First-principles data

When monoclinic Cd1 Cu2 Se3 Si1 Te1 (1 1 1) [Cm] is calculated with r2SCAN meta-GGA, the surface energy is 0.4 J/m2.